compound & method & remark & binding energy of the free neutral atom to the sheet (positive if bound) [eV] \\
\hline
Au adatom on free-standing monolayer 2H-WS₂ & r²SCAN+rVV10 & not checked against measurements & 0.97 \\